Calculated properties

1. NiAg$_2$Zn (P4/mmm): AM05 average DOS within approximately ±0.2 eV of the Fermi level 0.286 states/eV per atom, mean Fermi velocity ⟨v$_F$⟩ 6.437 10⁵ m/s
2. Al$_2$B$_3$N$_4$Sb (Cm): LDA average DOS within approximately ±0.2 eV of the Fermi level 0.140 states/eV per atom
3. Pd (Fm-3m), -3% biaxial strain in the (001) plane: r2SCAN average DOS within approximately ±0.2 eV of the Fermi level 1.931 states/eV per atom, mean Fermi velocity ⟨v$_F$⟩ 3.089 10⁵ m/s, elastic strain energy 11.88 meV atom⁻¹, average of the two in-plane principal stresses (tension taken as positive) -4.562 GPa
4. ZrRe2O8, sheet: RPBE average DOS within approximately ±0.2 eV of the Fermi level 0.386 states/eV per atom
5. CaCuP (P6$_3$/mmc), uniaxially strained by +3% along [0001]: LDA average DOS within approximately ±0.2 eV of the Fermi level 0.192 states/eV per atom
6. VSn$_2$S$_6$, atomically thin sheet: revPBE average DOS within approximately ±0.2 eV of the Fermi level 0.358 states/eV per atom, spin polarization ratio near the Fermi energy 97.84 %, maximum local spin moment 1.008 Bohr magnetons
7. TiMoAlC (P$\bar{3}$m1), P = 6 GPa: PBE average DOS within approximately ±0.2 eV of the Fermi level 0.304 states/eV per atom
8. SnCdTiTe4 (R3m): vdW-DF-C09 average DOS within approximately ±0.2 eV of the Fermi level 0.503 states/eV per atom, spin polarization ratio near the Fermi energy 59.45 %, maximum local spin moment 0.421 Bohr magnetons
9. Ti$_4$Mo$_2$BN (P$\bar{3}$m1), same cell size and shape as Zr$_4$Mo$_2$BN: LAK average DOS within approximately ±0.2 eV of the Fermi level 1.187 states/eV per atom
10. GaAl2 (P-3m1): PBEsol average DOS within approximately ±0.2 eV of the Fermi level 0.386 states/eV per atom
11. Ta2NbSi6 (C222), +2% biaxial strain in the (001) plane: r2SCAN (remark: doubtful: the average over energy may be far from the value at the Fermi level itself, and can even change the other way) average DOS within approximately ±0.2 eV of the Fermi level 0.330 states/eV per atom
12. TiBi$_2$AlO$_6$ (R3), sheared by +2.25% between the [11$\bar{2}$0] and [0001] axes: PBEsol average DOS within approximately ±0.2 eV of the Fermi level 0.334 states/eV per atom, elastic strain energy 1.323 meV atom⁻¹, shear stress 1.586 GPa